Calculated properties

Crystal; Symmetry; Case; Theory; Remark; Result
pristine ruthenium (0001) surface; -; one impact of a neutral 25 eV H atom, at normal incidence, aiming point 0.1 Å from the highest Ru atom, line of incidence 0.10 Å from surface Ru and 1.48 Å from Ru at a depth of 2.0 Å, substrate at 0 K, when the force on the projectile peaks; r²SCAN molecular dynamics; "the pseudopotentials make the closest collision's repulsion too high; one trajectory, not a mean; leaves out the loss to the electrons, which may be larger"; "force experienced by the projectile 148.0 eV/Å; r_NN(projectile–Ru) 0.77 Å; signed depth of the projectile from the uppermost host atom (positive downward) -0.76 Å; projectile kinetic energy E_k 0.44 eV"
alpha-calcium difluoride; -; vacant fluorine site (Va_F), charge +1, atom: Ca with 7 F at 2.25 to 2.31 Å, 2.5 Å from the defect; r²SCAN ΔSCF; such values missed their lab check, which had only other elements; "binding-energy shift of the Ca 2p photoemission peak from its position in the defect-free material 0.42 eV; initial-state contribution to the Ca 2p core-level shift relative to the perfect crystal 0.42 eV; final-state contribution to the Ca 2p core-level shift relative to the perfect crystal 0.00 eV"
pristine iridium (111) substrate; -; C atom (bonded to H and 2 C, and to Ir of the surface) of intact adsorbed hexafluoroacetylacetone (enol), coverage = 0.98/nm2; r²SCAN+rVV10; -; "r(C-H) 1.09 Å; smallest bonded C–C distance 1.44 Å; max. C-C bond distance 1.49 Å; C–Ir bond length to the surface 2.16 Å; height above the topmost non-hydrogen atom of the adsorbate-free surface 2.2 Å"
InGaZnO₄ in a low-density amorphous state at 4.75 g/cm³; -; "In atom (bonded to 5 O; 3.54 Å from the defect) at an O vacancy holding two H (charge +2; as one H on metal and a hydroxyl; the missing O was bonded to 1 In and 3 Zn; nearest metals Zn at 1.9 Å, In at 1.9 Å, Zn at 2.0 Å, Zn at 3.1 Å and Zn at 3.2 Å)"; HSE06 on r²SCAN geometries; "such values missed their lab check, which had only other elements; a learned potential made the glass"; C_Q (e²qQ/h) of ¹¹⁵In 262 MHz
polar Pca2₁ Hf₀.₅Zr₀.₅O₂ containing Mg on 3.12% of cation sites together with compensating O-site vacancies on 1.56% of O sites; -; (001) film, equibiaxial strain -2%, one SQS realization, cell contents Zr₁₆Hf₁₅MgO₆₃; r²SCAN+rVV10; -; "volume per cation 32.60 Å³; average polar anion displacement relative to the fluorite structure 0.287 Å; σ_∥ (mean in-plane stress, tensile positive) -9.8 GPa"
vacancy on the Al sublattice at the Ca-terminated (111) facet of Al₂Ca (C15); -; outermost atoms shifted to the lowest-energy configuration found without enlarging the as-cut cell; DFT (r2SCAN); "not checked against measurements; uses lower magnetic states in which it wasn't relaxed; this form of the face wouldn't be stable in equilibrium"; effective formation energy for the stoichiometric composition of the bulk at 300 °C, relative to that bulk 1.41 eV
hydroxylated monoclinic HfO₂(1̄11) surface (2.3 terminal OH/nm², 2.3 bridging OH/nm²); -; "surface Hf atom (bonded to 6 O, and to Ru of the adsorbate; 1.9 Å below the adsorbate-free surface's top heavy atom) beside the adsorbed product of the step O-H* + Ru(EtCp)2 → O-Ru(EtCp)* + EtCpH, coverage = 0.76/nm2"; r²SCAN ΔSCF on r²SCAN+rVV10 geometries; "its lab check passed, but had no case like this; its calibration, in a metal, may not carry over; the product may have lower forms; less sure for a transition metal in a compound"; Hf 4f7/2 core ionization energy (relative to the vacuum level of the surface with no adsorbate, calibrated using one experimental peak) 20.98 eV
interstitial H in amorphous In-Ga-Zn oxide (In:Ga:Zn = 2:1:3); -; 162-atom sample no. 1; DD-PBE0 + transition-state theory with r²SCAN prefactors; "a learned potential made the glass; the activation energy is too high, to judge by measurements"; "lg(D / cm² s⁻¹) at 100 °C for q = +1 -20.2; lg(D / cm² s⁻¹) at 200 °C for q = +1 -16.2; lg(D / cm² s⁻¹) at 300 °C for q = +1 -13.7; lg(D / cm² s⁻¹) at 400 °C for q = +1 -11.8"
monoclinic (P21/c) HfO2 with Ce on 6.25% of the cation sites; -; clamped to the polar phase's (001) plane at +3% biaxial strain, in its own lowest orientation, one quasi-random Hf30Ce2O64 cell; DFT (PBEsol); not checked against measurements; "minimum pseudocubic lattice parameter 5.102 Å; pseudocubic lattice parameter b_pc, with a_pc ≤ b_pc ≤ c_pc 5.197 Å; longest pseudocubic lattice constant 5.405 Å"
4H-carborundum; -; titanium-vacancy pair (Ti_Si–Va_Si), 4H polytype, charge -3, spin 1/2, on the hexagonal site of Si and the quasi-cubic site of Si, about C1 symmetry, nucleus: Ti with 4 C at 1.85 to 2.19 Å, part of the defect, 4.32 Å from the atom with the most spin; PBEsol on HSE06 geometries; -; N↑ − N↓ in the atom's Voronoi cell 0.001 electrons
cobalt disilicide; No. 225; CaF2-type, uniaxial tensile stress along [111] superimposed on a fixed hydrostatic pressure of 4 GPa, other stresses relaxed, stress and strain measured from the pressurized state; DFT (r2SCAN); "the structure may change to another form before the highest stress; past the first instability in r2SCAN"; "effective elastic modulus of the slowest sound wave at tensile strain ε = 25% 30.8 GPa; effective elastic modulus of the slowest sound wave at tensile strain ε = 30% 26.8 GPa"
amorphous SiO2 with 4.1 OH per nm²; -; (3-aminopropyl)triethoxysilane adsorbed, 1.45 nm² cell; ωB97M-V//r²SCAN+rVV10; "not checked against measurements; one patch of a glass that a learned potential made; the slab has a lower form"; molecular ΔE_ads (negative for binding) -1.76 eV
C on O's site in a stack of amorphous Al2O3 between TiN(001) electrodes with 5.2 more O per nm²; -; 2.0 Å from the electrode's outer plane at interface 1, at a site bonded to 2 Al + 1 Ti, 8.6×10¹³ per cm²; LAK; "one site in one model; another form of the defect shifts it differently; only its sign was checked against measurements"; change in electron barrier height, ΔΦ_B,n (positive = higher EWF) 0.00 eV
CH₃NHC on the (110) surface of molybdenum; -; -; optB88-vdW//rev-vdW-DF2; the same calculation in rev-vdW-DF2 missed its lab check; E_form (ref. CH₄(g), NH₃(g), H₂(g)) 1.12 eV
gas-phase dissociative ionization e⁻ + i-C3F7OCH3 → (CF3)2CFOCH2⁺ + H + 2 e⁻; -; parent molecule: heptafluoroisopropyl methyl ether; B2GP-PLYP-D3(BJ)//ωB97X-D3(BJ); this method's mean absolute error is over its lab check's limit; 0 K thermochemical threshold energy 12.11 eV
the reaction Al(acac)(CH3)* → Al(CH3)* + acac* on Al-terminated RuAl(100); -; acac: acetylacetonate; RPBE//rev-vdW-DF2; -; energy barrier for the surface reaction from the adsorbed initial state 1.84 eV
ScGe; Cmcm; (010) top surface, current in that plane and perpendicular to [001], single crystal with fully diffuse surfaces; r²SCAN + a Boltzmann size-effect model; "not checked against measurements; its bulk resistivity comes from a calculation that missed its lab check"; "thin-film resistivity at 295 K and 5 nm thickness 102 μΩ cm; thin-film resistivity at 295 K and 10 nm thickness 84.2 μΩ cm; thin-film resistivity at 295 K and 20 nm thickness 74.1 μΩ cm"
β-Si₃N₄(0001) (6.0 NH₂/nm², 6.0 NH/nm²); -; "N atom (in BClH2N; bonded to 2 H and B; donating an H bond to N) of the adsorbed product of the step N-BCl2* + NH3 → N-BCl(NH2)* + HCl (earlier: BCl3 binds at N-H and loses Cl as HCl), coverage = 0.67/nm2"; r²SCAN ΔSCF on r²SCAN+rVV10 geometries; "not checked against measurements; the product may have lower forms"; "N 1s BE shift from N with 3 bonded H neighbors in NH₃ vapor -2.98 eV; initial-state contribution to the N 1s core-level shift relative to N bonded to 3 H in gas-phase NH₃ -0.77 eV; final-state term of ΔBE(N 1s) vs. gas-phase NH₃ (reference N bonded to 3 H) -2.21 eV"
free pair of neutral phosphorus and tantalum atoms; -; most stable electronic state found, E = 0 for the dissociated atoms; scalar-relativistic LDA; not checked against measurements; "potential energy of interaction with the atoms 0.6 Å apart 829.3 eV; potential energy of interaction with the atoms 0.7 Å apart 485.7 eV; potential energy of interaction with the atoms 0.8 Å apart 299.4 eV"
vapor-phase elimination of atomic H from SbHBr₂ to give SbBr₂; -; -; B2GP-PLYP-D3(BJ)//ωB97X-D3(BJ); not checked against measurements; ΔE_diss(0 K) 2.47 eV
Hf3Ni4Ge4; Immm; r2SCAN structure, axes a < b < c; r²SCAN + SOC; -; "ballistic conductance per unit area across the (001) plane 0.134 ×10¹⁵ S/m²; ballistic conductance per unit area across the (100) plane 0.235 ×10¹⁵ S/m²; ballistic conductance per unit area across the (010) plane 0.184 ×10¹⁵ S/m²; ballistic conductance per unit area across the (110) plane 0.226 ×10¹⁵ S/m²; ballistic conductance per unit area across the (101) plane 0.233 ×10¹⁵ S/m²; ballistic conductance per unit area across the (011) plane 0.186 ×10¹⁵ S/m²"
sapphire (aluminium oxide); -; aluminum-site antimony (Sb_Al), charge +1, spin 1/2, about C3 symmetry, nucleus: Sb with 6 O at 2.03 to 2.11 Å, part of the defect and with the most spin; PBEsol on HSE06 geometries; this charge is never the stable one; "¹²¹Sb NQCC -14.0 MHz; N↑ − N↓ in the atom's Voronoi cell 0.312 electrons"
first transition state of In-O bond breaking in the aqueous etching of In₂O₃ by HCl (modeled with the In(OH)₂(H₂O)-OIn(OH)₂(H₂O) cluster); -; "3 further explicit waters, etchant at 1 mol/L, its parts already together, a path on which the metal first binds the new group; at this point: In-Cl forms"; B3LYP-D4/C-PCM; -; "In-O bond distance (bond to the leaving group) 2.127 Å; magnitude of the imaginary frequency ν‡ 68 cm⁻¹; length of the partially formed In-Cl bond 3.285 Å; angle between the forming bond and the leaving-group bond 67 degrees"
gaseous CoF2(NH2); -; name: amidodifluorocobalt; PBE0-D3(BJ)//ωB97X-D3(BJ); not checked against measurements; "vertical ionization potential 10.36 eV; vertical first electron affinity 2.27 eV"
methylated silica glass (SiCOH) with equal numbers of methyl groups and Si atoms (simulation cell Si₂₂C₂₂O₃₃H₆₆); -; one CO2 molecule, transition state with closest guest–host pair O···H at 2.40 Å, in one cell's bottleneck centred 2.23 Å from the nearest atom of the glass without the guest; r²SCAN+rVV10; "the glass is a bond-switching model; one of the path's saddles is unconfirmed, so the barrier may be too low"; "net Bader charge on the molecule -0.02 e; maximum bond length in the molecule 1.169 Å; maximum atomic displacement of the glass 1.20 Å; strain energy stored in the glass 0.11 eV"
aqueous conversion of [Al(C3H6NO3)(H2O)4]²⁺ (octahedral, singlet, ligand bound by 1 amine N and 1 carboxyl O, protonated at alcohol O) to [Al(C3H7NO3)(OH)(H2O)4]²⁺ (octahedral, singlet, ligand bound by 1 carboxyl O, protonated at alcohol O and amine N); -; "balanced by liquid water; ligand, in any protonation state: L-serinate"; r²SCAN-D4/SMD//B3LYP-D4 with no outer waters; not checked against measurements; Gibbs energy change under standard-state conditions at 25 °C 0.2 kJ mol⁻¹
wurtzite GaN with 12.5% Li and 12.5% Ta on the cation sublattice; -; zero stress, one Ga₃₆Li₆Ta₆N₄₈ special quasirandom structure (SQS); DFT-LDA; "the same calculation in r2SCAN+rVV10 missed its lab check; the gap is narrow, which makes responses unsure"; "high-frequency dielectric constant perpendicular to the c axis 6.58; high-frequency dielectric constant parallel to the c axis 7.11"
decomposition of chemisorbed or physisorbed SiH₂Cl to surface-bound SiHCl and H on Ni/Si-terminated NiSi(111); -; -; RPBE//rev-vdW-DF2; -; energy barrier for the surface reaction from the adsorbed initial state 0.51 eV
the transition state in the aqueous cleavage of the Al-O bond of Al(OH)2(H2O)-OAl(OH)2(H2O) (a cluster model of Al2O3) by water; -; "3 further explicit waters, in pure water, hydrolysis; at this point: Al-O breaks"; ωB97M-V/SMD//B3LYP-D4; -; "Wiberg bond order (WBO) of the aluminum–oxygen bond to the leaving group 0.12; net atomic charge of the aluminum centre from intrinsic atomic orbitals 1.55 e; IAO charge on the leaving O -0.95 e"
gaseous Mn(EtCp)2; -; name: bis(ethylcyclopentadienyl)manganese; ωB97M-V//ωB97X-D3(BJ); "far from the other functionals; a ground state's spin is unsure"; "vertical ionization potential 6.01 eV; adiabatic ionization potential 6.01 eV"
unsupported 5-cation-layer (111) slab cleaved from ferroelectric o-ZrO₂ (Pca21); -; P ∥ c, Cl⁻(ads) on the P+ face and H⁺(ads) on the P− face, 1 of each per 46 Å² cell; r²SCAN+rVV10; not checked against measurements; "mean bond distance from Cl to its 2 nearest-neighbor cations at the surface the polarization points toward 2.70 Å; mean Bader charge q_B of μ_2-Cl at the surface on the positive side of the polarization -0.70 e; mean bond distance from O to its 2 nearest-neighbor cations at the surface the polarization points toward 2.01 Å; mean Bader charge q_B of μ_2-O at the surface on the positive side of the polarization -1.26 e; mean bond distance from O to its 3 nearest-neighbor cations at the surface the polarization points toward 2.18 Å; mean Bader charge q_B of μ_3-O at the surface on the positive side of the polarization -1.32 e"
reaction cyclo[CH(SiCl2)CHCHCHCH]* → cyclo[CH(SiCl)CHCHCHCH]* + Cl* on Si-terminated hexagonal MoSi2(10-11); -; -; harmonic transition-state theory on optB88-vdW//rev-vdW-DF2; the same calculation in rev-vdW-DF2 missed its lab check on barriers; "log10 of the forward rate coefficient in s⁻¹ at 200 °C 11.1; log10 of the forward rate coefficient in s⁻¹ at 300 °C 11.4; log10 of the forward rate coefficient in s⁻¹ at 400 °C 11.6; base-10 logarithm of the per-site reverse rate constant in s⁻¹ at 300 °C and unit coverages 8.3"